Crystal & Space group & System & Functional & Remark & Result & experimental value \\
\hline
VS2Cl2 & P-1, no. 2 & - & HSE06 & - & calculated electronic band gap 2.6 eV & - \\
Na3SbSe3 & P2_13, no. 198 & - & r2SCAN+rVV10 & - & calculated electronic band gap 2.3 eV & - \\
MgSeO4 & Cmcm, no. 63 & - & r2SCAN+rVV10 & - & ρ 3.91 g/cc; E_hull (compound itself excluded from the hull) -75 meV/atom; cohesive energy 4.25 eV per atom & - \\
CaPdZn & Pnma & interstitial H & r2SCAN & - & binding energy for single-H insertion 0.06 eV; ΔV_rel(H_i) 3.4 Å³; difference in total cell magnetic moment (with minus without one interstitial H atom) 0.00 Bohr magnetons & - \\
Mg3RhSn & Cmcm, no. 63 & (132) surface plane & r2SCAN & - & electron work function 3.9 eV & - \\
zinc-blende BP & F-43m, no. 216 & - & G₀W₀@r2SCAN & - & calculated G₀W₀ gap 2.15 eV & band gap 2.0 eV (zinc blende) \\
Pb4Hf3TiO12 & Pm, no. 6 & (031) surface plane & r2SCAN & - & surface energy γ 1.0 J/m^2 & - \\
Mg2GeS4 & Pnma & In on Ge's site & the study of a defect (r2SCAN, against HSE06's band edges, with one trapped carrier's self-interaction removed) & - & defect formation energy (DFE) with EF at the center of the band gap, under defect-favoring growth conditions 0.54 eV; defect formation energy at mid-gap on the lowest-energy site under the most favorable growth conditions 0.54 eV & - \\
Ba5Ir4VO18 & P1, no. 1 & - & r2SCAN & - & formation energy per atom -1.9 eV per atom & - \\
CaCu3Ga2 & P6/mmm, no. 191 & - & r2SCAN+rVV10 & - & magnetic moment per atom 0.0 Bohr magnetons per atom & - \\
Hf2TaGe2 & P4/mbm, no. 127 & - & r2SCAN & - & B0 165 GPa & - \\
K3Na8Fe(NO3)2(SO4)6·6H2O & R-3 & - & r2SCAN+U+rVV10 & the magnetic order is undecided & largest local moment 4.05 Bohr magnetons; volume magnetization μ0M 0.07 T; energy change from FM to the most stable non-FM ordering 0.0 meV per magnetic atom & - \\
LiRhIn2 & Fm-3m, no. 225 & (110) surface plane & r2SCAN & - & surface energy γ 0.9 J/m^2 & - \\
SnGe4O10 & P-1, no. 2 & (-112) surface plane & r2SCAN & - & E_vac − E_VBM 8.0 eV & - \\
Ta2NbB2 & P4/mbm, no. 127 & (310) surface plane & r2SCAN & - & electron work function 4.2 eV & - \\
Rh & - & - & r2SCAN & - & B0 283 GPa & bulk modulus 266.5 GPa (300 K) \\